| Formula | Space group | Functional | Spin magnetisation [T] |
|---|---|---|---|
| MnNi₇Sb₂As₂ | I4/mmm | r2SCAN with spin–orbit coupling | 0.27 |